compound  symmetry  system  method  remark  result
Lu$_{5}$Ge$_{3}$ (lutetium germanide)  P6$_{3}$/mcm  r²SCAN geometry  HSE06  -  ballistic conductance per area (across the (0001) plane) 0.227 ×10¹⁵ S/m²; ballistic conductance per area (across the (10-10) plane) 0.177 ×10¹⁵ S/m²; ballistic conductance per area (across the (11-20) plane) 0.179 ×10¹⁵ S/m²; ballistic conductance per area (across the (10-11) plane) 0.213 ×10¹⁵ S/m²
β-gallium(III) oxide  C2/m  Li incorporated on the Ga sublattice, ground-state structure at each charge state q  HSE06  the supercell may bias an open shell's anisotropy; not checked against measurements  lowest principal value of the elastic dipole (positive if it expands the crystal) (charge -1, Fermi level at the valence band top) 1.1 eV; middle principal value of the elastic dipole (positive if it expands the crystal) (charge -1, Fermi level at the valence band top) 1.2 eV; highest principal value of the elastic dipole (positive if it expands the crystal) (charge -1, Fermi level at the valence band top) 3.2 eV
Mn adatom on free-standing graphene with a divacancy having 4 edge C atoms substituted by O  -  where the atom settles on the sheet  r2SCAN+rVV10  this method missed its lab check  distance from the sheet's mid-plane 0.69 Å
Nb3S4  P63/m  r2SCAN structure  LAK  -  mean Fermi velocity 2.80 ×10⁵ m/s
one Cs atom on free-standing pristine monolayer 1H-TaS2  -  where it lands, in a periodic sheet of 48 atoms  rev-vdW-DF2  -  work function (on the atom's side) 4.31 eV
alpha-quartz SiO2  P3221  As on Si's site next to interstitial H, charge -1, spin 1/2, about C1 symmetry  r2SCAN on HSE06 geometries  this charge is never the stable one  net spin on all the As atoms 0.67 electrons; net spin on all the H atoms 0.01 electrons; net spin on all the O atoms 0.30 electrons; net spin on all the Si atoms 0.02 electrons
the gas-phase reaction MoCp2H2 → MoCpH2 + Cp  -  -  a collision-limit estimate on CCSD(T)//PBE0-D3(BJ)  not checked against measurements; a ground state's spin is unsure  log10 of an upper bound on the high-pressure rate constant in s⁻¹ (200 °C) -34.5; log10 of an upper bound on the high-pressure rate constant in s⁻¹ (300 °C) -24.4; log10 of an upper bound on the high-pressure rate constant in s⁻¹ (400 °C) -17.4
dissociative attachment process e + AsH$_{2}$(NCO) → H⁻ + AsH(NCO) in the gas phase  -  -  B2GP-PLYP-D3(BJ)//ωB97X-D3(BJ)  not checked against measurements  thermochemical threshold energy at 0 K 2.33 eV
reaction Rh(CH2CHCH2)3(g) + 3/2 CH3OH(g) → Rh(s) + 3/2 HCHO(g) + 9/2 C2H2(g) + 9/2 H2(g)  -  -  rev-vdW-DF2  this method missed its lab check, putting depositions too far uphill  electronic reaction energy 11.57 eV; reaction free energy with each gas at 1 bar (200 °C) 4.74 eV; reaction free energy with each gas at 1 bar (300 °C) 3.59 eV; reaction free energy with each gas at 1 bar (400 °C) 2.44 eV
interfacial Mn in the Mo(110)/Al$_{2}$O$_{3}$(0001) coincidence interface (alpha polymorph of Al$_{2}$O$_{3}$, Al-terminated)  -  solute replacing Mo, d = 1.7 Å from the interface plane, solute density 1/0.77 nm⁻², coincidence cell 11:4, twist 7.1°, ε(Al$_{2}$O$_{3}$) = 2.4%, -3.9%  r2SCAN  not checked against measurements; an idealized interface, with no sites tried inside the Al2O3; the cell's two interfaces act on each other across the thin layer  segregation energy from a substitutional site in bulk Mo (negative if bound) -0.12 eV
gas-phase ligand exchange Cu(acac)2 + SiH2Cl2 → CuH(acac) + SiHCl2OC(CH3)(CHC(CH3)(O))  -  acac: acetylacetonate  ωB97X-D3(BJ)  -  activation entropy at 298 K and 1 bar (from separated reactants, doublet path) -183.8 J/(mol K); zero-point contribution to the activation enthalpy (from separated reactants, doublet path) 5.8 kJ/mol
a-In-Zn-O (cation ratio In:Zn = 1:1)  -  O atom (bonded to 3 In and 1 Zn; 3.56 Å from the defect) at interstitial H (charge +1; as a hydroxyl; nearest metals Zn at 2.5 Å, Zn at 2.6 Å, Zn at 2.6 Å, Zn at 2.7 Å and Zn at 2.7 Å)  r2SCAN  not checked against measurements; a learned potential made the glass; the structure isn't a minimum in HSE06; includes a lasting rearrangement of the glass; without the cell's charged background, about 0.2 eV higher per unit of positive charge; with the core hole its sign may differ  initial-state O 1s binding-energy shift (relative to its element's mean in the defect-free film) -0.20 eV; initial-state O 1s binding-energy shift (relative to the same atom without the defect) -0.09 eV
oxygen vacancy (V_O) close to the interface between amorphous Al$_{2}$O$_{3}$ and amorphous InGa$_{3}$Zn$_{2}$O$_{8}$  -  5.1 Å into the amorphous Al2O3 from interface 2, total charge 0, reaction: the O vacancy + H2 → 2 H on its cations  HSE06 + transition-state theory with a kT/h prefactor  one path at one site in one model; the reactants have a lower arrangement; not checked against measurements  log10 of the zero-point-corrected forward rate per second (at 125 °C) 3.3; log10 of the zero-point-corrected forward rate per second (at 400 °C) 7.5
organosilica glass (SiCOH) with equimolar CH3 and Si (model composition Si$_{22}$C$_{22}$O$_{33}$H$_{66}$)  -  reaction Si-O + HCl → Si-Cl + H-O of one molecule with one Si-O bond, at one 1.64 Å bond picked for a low transition state, with the attacked Si bonded to O at 1.62, O at 1.64, O at 1.65 and C at 1.84 Å, and the leaving O to 2 Si at an angle of 127° to the bond  r2SCAN on r2SCAN+rVV10 geometries  not checked against measurements; the glass is a bond-switching model  energy of the molecule beside the bond before it reacts (relative to the free gas and the empty glass) -0.28 eV
β-silicon nitride  -  P incorporated on the Si sublattice, total spin moment of 0 μB in the +1 charge state and 1 μB in the 0 charge state  r2SCAN + one-dimensional multiphonon theory with HSE06 coupling  one charge is never the lowest (negative U); from an extrapolated curve; near or past the s-wave limit, so it only shows fast capture; such values missed their lab check badly, and real capture can be far faster  direct multiphonon capture cross-section at 300 K (electron capture at charge +1) 7.2e-13 cm²
electron-impact ion-pair formation from gas-phase GeH(GeH$_{3}$) yielding GeH⁺ and GeH$_{3}$⁻  -  -  CCSD(T)//ωB97X-D3(BJ)  not checked against measurements  thermochemical threshold energy at 0 K 8.49 eV